crystal; symmetry; functional; result
rhombohedral RuSiP3O11; R-3c; DFT-r2SCAN; hole mass (in the ab plane) 7.6 m_e
monoclinic RbNa2Mn3(P2O7)2Cl; C2/c; r2SCAN+U; hole mass (along b) 42 m_e
SrSeO3; P21/m; DFT-r2SCAN; "hole mass (along a) 1.2 m_e; hole mass (normal to the ab plane) 4.0 m_e; hole mass (along b) 5.7 m_e"
monoclinic Tl2TbBiS4; P2/m; r2SCAN+rVV10; "hole mass (at 3° from the normal to the ab plane) 0.29 m_e; hole mass (at 3° from a) 0.60 m_e; hole mass (along b) 0.64 m_e"
monoclinic Na2Dy2B2TeO10; P21/c; DFT-r2SCAN; "hole mass (at 4° from a) 7.6 m_e; hole mass (along b) 31 m_e; hole mass (at 4° from the normal to the ab plane) 38 m_e"
SrCu2Se2; I4/mmm; DFT-r2SCAN; "hole mass (in the ab plane) 2.7 m_e; hole mass (along c) 1.2 m_e"
trigonal Ba6N3H2Cl; P-3m1; r2SCAN+rVV10; "hole mass (in the ab plane) 2.1 m_e; hole mass (along c) 3.2 m_e"
Ca4NpN4; C2/m; DFT-r2SCAN; "hole mass (along b) 2.0 m_e; hole mass (at 13° from the normal to the bc plane) 2.8 m_e; hole mass (at 13° from c) 14 m_e"